First-principles data

1. tetragonal PtCuAuIn (No. 119): r2SCAN meta-GGA platinum 5d occupation number per atom 9.1, barycentre of the filled part of the Pt 5d band referenced to the Fermi energy -3.38 eV, copper 3d occupation number per atom 9.8, barycentre of the filled part of the Cu 3d band referenced to the Fermi energy -2.78 eV, gold 5d occupation number per atom 9.6, barycentre of the filled part of the Au 5d band referenced to the Fermi energy -5.34 eV
2. tetragonal Ti5Co4Ga (No. 123): r2SCAN meta-GGA titanium 3d occupation number per atom 3.0, barycentre of the filled part of the Ti 3d band referenced to the Fermi energy -2.18 eV, cobalt 3d occupation number per atom 7.8, barycentre of the filled part of the Co 3d band referenced to the Fermi energy -2.66 eV, gallium 4s occupation number per atom 1.2, barycentre of the filled part of the Ga 4s band referenced to the Fermi energy -7.13 eV
3. CuPt-ordered In0.5Ga0.5P (No. 160): r2SCAN meta-GGA phosphorus 3p occupation number per atom 3.8, phosphorus 3p band centre (filled states only, valence band top at zero) -2.88 eV
4. tetragonal La2YAs2 (No. 127): r2SCAN+rVV10 lanthanum 5d occupation number per atom 2.2, lanthanum 4f occupation number per atom 0.2, barycentre of the filled part of the La 4f band referenced to the Fermi energy -2.08 eV, yttrium 4d occupation number per atom 1.8, barycentre of the filled part of the Y 4d band referenced to the Fermi energy -1.97 eV, arsenic 4s occupation number per atom 1.5
5. hexagonal Hf5Al3C (No. 193): r2SCAN meta-GGA hafnium 5d occupation number per atom 3.0, barycentre of the filled part of the Hf 5d band referenced to the Fermi energy -2.01 eV, aluminum 3p occupation number per atom 2.4, barycentre of the filled part of the Al 3p band referenced to the Fermi energy -2.13 eV, carbon 2p occupation number per atom 3.3, barycentre of the filled part of the C 2p band referenced to the Fermi energy -3.24 eV
6. orthorhombic MgPdPt2O6 (No. 65): r2SCAN meta-GGA palladium 4d occupation number per atom 8.5, palladium 4d band centre (filled states only, valence band top at zero) -2.64 eV, platinum 5d occupation number per atom 7.7, platinum 5d band centre (filled states only, valence band top at zero) -4.30 eV, oxygen 2p occupation number per atom 4.9, oxygen 2p band centre (filled states only, valence band top at zero) -4.73 eV
7. monoclinic Na3HfF7 (No. 8): r2SCAN meta-GGA hafnium 5d occupation number per atom 1.4, hafnium 5d band centre (filled states only, valence band top at zero) -2.72 eV, fluorine 2p occupation number per atom 5.7, fluorine 2p band centre (filled states only, valence band top at zero) -1.52 eV
8. hexagonal La2Pt2GeAs (No. 187): r2SCAN meta-GGA lanthanum 5d occupation number per atom 1.9, barycentre of the filled part of the La 5d band referenced to the Fermi energy -2.74 eV, lanthanum 4f occupation number per atom 0.2, barycentre of the filled part of the La 4f band referenced to the Fermi energy -1.81 eV, platinum 5d occupation number per atom 9.0, barycentre of the filled part of the Pt 5d band referenced to the Fermi energy -3.37 eV
9. monoclinic Ba2Cu2IrO6 (No. 12): r2SCAN+U oxygen 2p occupation number per atom 5.1, oxygen 2p band centre (filled states only, valence band top at zero) -3.62 eV
10. orthorhombic Ba2Pd4In5 (No. 69): r2SCAN meta-GGA barium 5p occupation number per atom 6.0, barycentre of the filled part of the Ba 5p band referenced to the Fermi energy -13.85 eV, palladium 4d occupation number per atom 9.4, barycentre of the filled part of the Pd 4d band referenced to the Fermi energy -2.96 eV, indium 5s occupation number per atom 1.2, barycentre of the filled part of the In 5s band referenced to the Fermi energy -5.70 eV
11. monoclinic Rb2WCl4F2 (No. 12): r2SCAN+U+rVV10 fluorine 2p occupation number per atom 5.6, fluorine 2p band centre (filled states only, valence band top at zero) -4.81 eV
12. monoclinic Ti5NbO12 (No. 12): r2SCAN+U titanium 3d occupation number per atom 1.9, barycentre of the filled part of the Ti 3d band referenced to the Fermi energy -5.92 eV, niobium 4d occupation number per atom 2.5, barycentre of the filled part of the Nb 4d band referenced to the Fermi energy -6.68 eV, oxygen 2p occupation number per atom 4.9, barycentre of the filled part of the O 2p band referenced to the Fermi energy -5.37 eV
13. tetragonal Ti5In2Al (No. 139): r2SCAN meta-GGA titanium 3d occupation number per atom 2.9, barycentre of the filled part of the Ti 3d band referenced to the Fermi energy -1.26 eV, indium 5s occupation number per atom 1.1, barycentre of the filled part of the In 5s band referenced to the Fermi energy -6.28 eV, indium 5p occupation number per atom 2.5, barycentre of the filled part of the In 5p band referenced to the Fermi energy -3.21 eV
14. Ti4GePN2 (P-6m2): r2SCAN meta-GGA titanium 3d occupation number per atom 2.8, barycentre of the filled part of the Ti 3d band referenced to the Fermi energy -2.99 eV, germanium 4s occupation number per atom 1.5, barycentre of the filled part of the Ge 4s band referenced to the Fermi energy -9.06 eV, germanium 4p occupation number per atom 2.9, barycentre of the filled part of the Ge 4p band referenced to the Fermi energy -3.48 eV
15. orthorhombic ScVIr2Sb2 (No. 31): r2SCAN meta-GGA antimony 5s occupation number per atom 1.6, antimony 5s band centre (filled states only, valence band top at zero) -10.34 eV, antimony 5p occupation number per atom 3.6, antimony 5p band centre (filled states only, valence band top at zero) -3.90 eV
16. orthorhombic BaNiHfS3 (No. 63): r2SCAN meta-GGA barium 5p occupation number per atom 6.0, barycentre of the filled part of the Ba 5p band referenced to the Fermi energy -14.01 eV, nickel 3d occupation number per atom 8.9, barycentre of the filled part of the Ni 3d band referenced to the Fermi energy -1.65 eV, hafnium 5d occupation number per atom 2.9, sulfur 3p occupation number per atom 4.9
17. orthorhombic ZnFe(O2)F5 (No. 74): r2SCAN+U fluorine 2p occupation number per atom 5.7, fluorine 2p band centre (filled states only, valence band top at zero) -2.78 eV
18. orthorhombic Cu7Zn2Ga2 (No. 44): r2SCAN meta-GGA gallium 4p occupation number per atom 3.0, barycentre of the filled part of the Ga 4p band referenced to the Fermi energy -3.90 eV
19. monoclinic NaBe2(BO3)F2 (No. 5): r2SCAN meta-GGA boron 2p occupation number per atom 1.1, boron 2p band centre (filled states only, valence band top at zero) -4.02 eV, oxygen 2p occupation number per atom 5.0, oxygen 2p band centre (filled states only, valence band top at zero) -2.61 eV, fluorine 2p occupation number per atom 5.7, fluorine 2p band centre (filled states only, valence band top at zero) -1.94 eV
20. BaAg2BiP (P4/nmm): r2SCAN+rVV10 bismuth 6p occupation number per atom 3.6, barycentre of the filled part of the Bi 6p band referenced to the Fermi energy -2.95 eV, phosphorus 3p occupation number per atom 4.5, barycentre of the filled part of the P 3p band referenced to the Fermi energy -2.60 eV
21. CsKHgO2 (I4mm): r2SCAN meta-GGA cesium 5p occupation number per atom 5.9, cesium 5p band centre (filled states only, valence band top at zero) -7.38 eV, potassium 3p occupation number per atom 6.0, potassium 3p band centre (filled states only, valence band top at zero) -13.34 eV, mercury 5d occupation number per atom 9.6, mercury 5d band centre (filled states only, valence band top at zero) -6.49 eV
22. Bi3O2Se3 (I4/mmm): r2SCAN+rVV10 selenium 4p occupation number per atom 4.5, selenium 4p band centre (filled states only, valence band top at zero) -2.53 eV
23. GaCl3 (C2/m): r2SCAN+rVV10 gallium 4s occupation number per atom 0.9, gallium 4s band centre (filled states only, valence band top at zero) -7.40 eV, gallium 4p occupation number per atom 1.5, chlorine 3p occupation number per atom 5.3, chlorine 3p band centre (filled states only, valence band top at zero) -1.44 eV
24. cubic CoNiCuSi (No. 216): r2SCAN meta-GGA silicon 3p occupation number per atom 3.2, barycentre of the filled part of the Si 3p band referenced to the Fermi energy -4.94 eV
25. orthorhombic Sc2Zn3Sn3 (No. 47): r2SCAN meta-GGA scandium 3d occupation number per atom 2.2, barycentre of the filled part of the Sc 3d band referenced to the Fermi energy -2.07 eV, zinc 3d occupation number per atom 10, barycentre of the filled part of the Zn 3d band referenced to the Fermi energy -7.69 eV, tin 5s occupation number per atom 1.5, barycentre of the filled part of the Sn 5s band referenced to the Fermi energy -7.89 eV
26. LaNi3CuAl (P2/m): r2SCAN meta-GGA lanthanum 5d occupation number per atom 2.5, barycentre of the filled part of the La 5d band referenced to the Fermi energy -2.79 eV, lanthanum 4f occupation number per atom 0.2, barycentre of the filled part of the La 4f band referenced to the Fermi energy -1.99 eV, nickel 3d occupation number per atom 8.9, barycentre of the filled part of the Ni 3d band referenced to the Fermi energy -1.84 eV
27. SrMg2Ga6 (Immm): r2SCAN meta-GGA gallium 4s occupation number per atom 1.2, barycentre of the filled part of the Ga 4s band referenced to the Fermi energy -6.63 eV, gallium 4p occupation number per atom 2.6, barycentre of the filled part of the Ga 4p band referenced to the Fermi energy -2.93 eV
28. tetragonal ScFeRh2 (No. 123): r2SCAN meta-GGA scandium 3d occupation number per atom 1.9, barycentre of the filled part of the Sc 3d band referenced to the Fermi energy -3.02 eV, iron 3d occupation number per atom 6.3, barycentre of the filled part of the Fe 3d band referenced to the Fermi energy -4.03 eV, rhodium 4d occupation number per atom 8.4, barycentre of the filled part of the Rh 4d band referenced to the Fermi energy -2.88 eV
29. orthorhombic MgAu2Al3 (No. 26): r2SCAN meta-GGA gold 5d occupation number per atom 9.6, barycentre of the filled part of the Au 5d band referenced to the Fermi energy -6.06 eV, aluminum 3p occupation number per atom 2.4, barycentre of the filled part of the Al 3p band referenced to the Fermi energy -4.07 eV
30. triclinic FeSn2F6 (No. 2): r2SCAN+U+rVV10 fluorine 2p occupation number per atom 5.6, fluorine 2p band centre (filled states only, valence band top at zero) -4.70 eV
31. La3Ag4Au2 (C2/m): r2SCAN meta-GGA gold 5d occupation number per atom 9.6, barycentre of the filled part of the Au 5d band referenced to the Fermi energy -4.74 eV
32. monoclinic SnGeS3 (No. 14): r2SCAN+rVV10 sulfur 3p occupation number per atom 4.5, sulfur 3p band centre (filled states only, valence band top at zero) -3.06 eV